When PtNi4Zn5 (C2/m) (uniaxial strain ε = +3% along [100]) is calculated with PBE (remark: doubtful: it includes the strain energy of another functional's geometry), the E(ε) − E(0) is -0.381 meV per atom.
We ran MACE-MPA-0 (machine-learned potential) on Fe2AlB2 MAB phase ((001) plane strained biaxially by -1.6%) and found that its E(ε) − E(0) is 6.336 meV per atom and its mean in-plane stress σ∥ (positive = tensile) is -7.622 GPa.
When Ga5AlN6 (Cm) ((010) biaxial strain, ε∥ = +2.4%, ε⊥ = 0) is calculated with SevenNet-l3i5 (machine-learned potential), the E(ε) − E(0) is 17.21 meV per atom and the mean in-plane stress σ∥ (positive = tensile) is 9.561 GPa.
When ordered AlTe0.25Se0.5S0.25 (P3m1) (uniaxial strain ε = -1.6% along [1-100]) is calculated with SevenNet-l3i5+D3(BJ) (machine-learned potential), the E(ε) − E(0) is 1.226 meV per atom and the uniaxial tensile stress (negative in compression) is -0.950 GPa.
When alpha-Li3N (uniaxial strain ε = +0.5% along [0001]) is calculated with r²SCAN, the E(ε) − E(0) is 0.087 meV per atom and the uniaxial tensile stress (negative in compression) is 0.743 GPa.
We ran PBE on NaCl-type NaH ((001) biaxial strain, ε∥ = -2.25%, ε⊥ = 0) and found that its E(ε) − E(0) is 3.179 meV per atom and its mean in-plane stress σ∥ (positive = tensile) is -1.804 GPa.
When GeSiN2O (Cm) (uniaxial strain ε = -1% along [100]) is calculated with PET-MAD-S 1.6 (machine-learned potential), the E(ε) − E(0) is 0.739 meV per atom and the uniaxial tensile stress (negative in compression) is -1.813 GPa.
We ran MACE-MPA-0 (machine-learned potential) on ordered Hf0.25Ti0.75Si (P21/m) (uniaxial strain ε = -2.25% along [100]) and found that its E(ε) − E(0) is 6.359 meV per atom and its uniaxial tensile stress (negative in compression) is -5.886 GPa.
When WMo3S8 (P-6m2) (+0.75% uniaxial strain along [11-20]) is calculated with PET-OMAD-S+D3(BJ) (machine-learned potential), the E(ε) − E(0) is 0.651 meV per atom and the uniaxial tensile stress (negative in compression) is 1.678 GPa.
When TiO2(B) (C2/m) (-3% biaxial strain in the (001) plane) is calculated with PBEsol, the E(ε) − E(0) is 25.56 meV per atom and the mean in-plane stress σ∥ (positive = tensile) is -11.14 GPa.
We ran PET-OMat-S (machine-learned potential) on ordered Sc0.5In0.5Co3N (P4/mmm) ((001) plane strained biaxially by -2%) and found that its E(ε) − E(0) is 9.277 meV per atom and its mean in-plane stress σ∥ (positive = tensile) is -6.817 GPa.
We ran WC on Si3Ge2Sn (P3m1) ((0001) plane strained biaxially by -0.5%) and found that its E(ε) − E(0) is 0.615 meV per atom and its mean in-plane stress σ∥ (positive = tensile) is -0.854 GPa.